Calculated properties

Calculations on Ta₃₀Si₄₅N₂₅ as a non-crystalline solid (generated by melt quenching) with PBEsol (remark: a learned potential made the glass) yield a shortest distance from N to the nearest N of 2.45 Å, a shortest distance from N to the nearest Ta of 1.92 Å, a shortest distance from N to the nearest Si of 1.70 Å, a shortest distance from Ta to the nearest Ta of 2.66 Å, a shortest distance from Ta to the nearest Si of 2.41 Å and a shortest distance from Si to the nearest Si of 2.25 Å.
With PBEsol, we obtain for randomly placed N atoms on C sites in TaC [Fm-3m] (5.8 per 100 lattice sites, or 12% of the C sites) a shortest distance from N to the nearest N of 3.01 Å, a shortest distance from N to the nearest C of 3.06 Å, a shortest distance from N to the nearest Ta of 2.18 Å, a shortest distance from C to the nearest C of 3.11 Å, a shortest distance from C to the nearest Ta of 2.14 Å and a shortest distance from Ta to the nearest Ta of 3.02 Å.
With PBEsol, we obtain for randomly distributed N interstitials in Rh [Fm3̄m, cubic] (2.9 defects per 100 lattice sites) a shortest distance from N to the nearest N of 2.88 Å, a shortest distance from N to the nearest Rh of 1.95 Å and a shortest distance from Rh to the nearest Rh of 2.57 Å.
With PBEsol, we obtain for randomly placed N vacancies in TaN [P-6m2] (5.9 per 100 lattice sites, or 12% of the N sites) a shortest distance from N to the nearest N of 2.84 Å, a shortest distance from N to the nearest Ta of 2.17 Å and a shortest distance from Ta to the nearest Ta of 2.81 Å.
Calculations on randomly distributed N_C substitutional defects in titanium carbide TiC [Fm3̄m, cubic] (concentration 6% on the carbon sublattice, 2.9 per 100 sites overall) with PBEsol yield a shortest distance from N to the nearest N of 3.01 Å, a shortest distance from N to the nearest C of 3.01 Å, a shortest distance from N to the nearest Ti of 2.13 Å, a shortest distance from C to the nearest C of 3.01 Å, a shortest distance from C to the nearest Ti of 2.13 Å and a shortest distance from Ti to the nearest Ti of 3.02 Å.
Calculations on randomly placed interstitial N atoms in CoSi [P213] (6.2 per 100 lattice sites) with PBEsol yield a shortest distance from N to the nearest N of 2.74 Å, a shortest distance from N to the nearest Co of 1.81 Å, a shortest distance from N to the nearest Si of 1.70 Å, a shortest distance from Co to the nearest Co of 2.45 Å, a shortest distance from Co to the nearest Si of 2.13 Å and a shortest distance from Si to the nearest Si of 2.43 Å.
Calculations on Ti₇₂Si₁₈N₁₀ as a non-crystalline solid (generated by melt quenching) with PBEsol (remark: a learned potential made the glass) yield a shortest distance from N to the nearest N of 2.71 Å, a shortest distance from N to the nearest Si of 3.02 Å, a shortest distance from N to the nearest Ti of 1.91 Å, a shortest distance from Si to the nearest Si of 2.25 Å, a shortest distance from Si to the nearest Ti of 2.40 Å and a shortest distance from Ti to the nearest Ti of 2.27 Å.
With PBEsol, we obtain for a random distribution of nitrogen vacancies in tungsten nitride W₂N [I4₁/amd, tetragonal] (concentration 9% on the nitrogen sublattice, 3.1 per 100 sites overall) a shortest distance from N to the nearest N of 2.76 Å, a shortest distance from N to the nearest W of 2.08 Å and a shortest distance from W to the nearest W of 2.66 Å.
Calculations on randomly distributed N interstitials in Ir [Fm3̄m, cubic] (5.8 defects per 100 lattice sites) with PBEsol yield a shortest distance from N to the nearest N of 2.63 Å, a shortest distance from N to the nearest Ir of 1.88 Å and a shortest distance from Ir to the nearest Ir of 2.47 Å.
With PBEsol, we obtain for a random distribution of nitrogen vacancies in titanium nitride TiN [Fm3̄m, cubic] (concentration 24% on the nitrogen sublattice, 12.0 per 100 sites overall) a shortest distance from N to the nearest N of 2.93 Å, a shortest distance from N to the nearest Ti of 2.00 Å and a shortest distance from Ti to the nearest Ti of 2.80 Å.
With PBEsol, we obtain for randomly distributed N interstitials in RuAl intermetallic [Pm3̄m, cubic] (2.8 defects per 100 lattice sites) a shortest distance from N to the nearest N of 3.00 Å, a shortest distance from N to the nearest Al of 1.81 Å, a shortest distance from N to the nearest Ru of 2.05 Å, a shortest distance from Al to the nearest Al of 2.48 Å, a shortest distance from Al to the nearest Ru of 2.42 Å and a shortest distance from Ru to the nearest Ru of 2.90 Å.
Calculations on randomly distributed N interstitials in NiAl intermetallic [Pm3̄m, cubic] (2.8 defects per 100 lattice sites) with PBEsol yield a shortest distance from N to the nearest N of 3.16 Å, a shortest distance from N to the nearest Al of 1.91 Å, a shortest distance from N to the nearest Ni of 1.85 Å, a shortest distance from Al to the nearest Al of 2.75 Å, a shortest distance from Al to the nearest Ni of 2.28 Å and a shortest distance from Ni to the nearest Ni of 2.47 Å.
With PBEsol, we obtain for randomly placed interstitial N atoms in TiSi2 [Fddd] (11.9 per 100 lattice sites) (remark: a cell changed shape, which a film might not allow) a shortest distance from N to the nearest N of 2.65 Å, a shortest distance from N to the nearest Ti of 1.93 Å, a shortest distance from N to the nearest Si of 1.71 Å, a shortest distance from Ti to the nearest Ti of 2.96 Å, a shortest distance from Ti to the nearest Si of 2.42 Å and a shortest distance from Si to the nearest Si of 2.34 Å.
With PBEsol, we obtain for a random distribution of tantalum vacancies in tantalum nitride Ta₂N [P3̄m1, trigonal] (concentration 9% on the tantalum sublattice, 6.1 per 100 sites overall) a shortest distance from N to the nearest N of 2.90 Å, a shortest distance from N to the nearest Ta of 1.93 Å and a shortest distance from Ta to the nearest Ta of 2.80 Å.